DFT results

## O on Os/Ru/Os(0001) (ε = +1%)
the mean of r2SCAN and BEEF-vdW results
O adsorption energy at 1/4 ML: -2.72 eV
O adsorption energy from 1/4 to 1/2 ML: -2.19 eV
O adsorption energy from 1/2 to 1 ML: -1.59 eV
change in work function at 1/4 ML: -0.02 eV
upright O vibration at 1/4 ML: 486 cm⁻¹
energy of swapping the top two layers under oxygen: -0.14 eV/atom

## O/Al(1 ML)/Re(0001) (ε = +2%)
r2SCAN (VASP, free layers: 2, k points: 12, layers: 4) results
O adsorption energy at 1/4 ML: -4.79 eV
O adsorption energy from 1/4 to 1/2 ML: -4.49 eV
O adsorption energy from 1/2 to 1 ML: -5.07 eV
upright O vibration at 1/4 ML: 487 cm⁻¹